Computed values

MnO(SO4) (P-1)
functional: r²SCAN+U
electron density of states mass: 4.3 m_e
effective density of conduction states at 300 K: 2.2e+20 per cm³
distance to the next conduction band of its spin: 0.60 eV
hole mass: 1.2 m_e
hole density of states mass: 6.9 m_e
effective density of valence states at 300 K: 4.6e+20 per cm³

AmAl3CaO7 (P2_1, No. 4)
functional: r²SCAN
electron density of states mass: 12 m_e
effective density of conduction states at 300 K: 1.1e+21 per cm³
distance to the next conduction band of its spin: 0.00 eV
distance to the conduction bottom of the other spin: 2.23 eV
hole mass: 44 m_e
hole density of states mass: 15 m_e

K2TlPaTe4 (P2/m)
functional: r²SCAN+rVV10
electron density of states mass: 13 m_e
effective density of conduction states at 300 K: 1.2e+21 per cm³
distance to the next conduction band: 0.01 eV
hole mass: 0.75 m_e
hole density of states mass: 0.92 m_e
effective density of valence states at 300 K: 2.2e+19 per cm³

Bi2TeO6 (Cmce, No. 64)
functional: r²SCAN
electron density of states mass: 0.49 m_e
effective density of conduction states at 300 K: 8.7e+18 per cm³
distance to the next conduction band: 1.57 eV
hole mass: 2.8 m_e
hole density of states mass: 6.9 m_e
effective density of valence states at 300 K: 4.6e+20 per cm³